DFT results

## β-silicon carbide, Nb replacing C (NbC), charge state +1, off-center Nb, free-carrier scattering neglected, defect concentration 1×10²⁰ cm⁻³, 300 K, RTA
PBEsol (partly with r²SCAN force constants) + T-matrix and Boltzmann transport results
remark: the same calculation in r2SCAN missed its lab check on dopants that give free carriers; the defect's scattering is probably a little low; may not be converged in the phonon mesh; from a small supercell, whose images affect the defect strongly
ν at 50% cumulative κ_L: 1.8 THz
phonon mean-free-path threshold below which 50% of heat conduction occurs: 2600 nm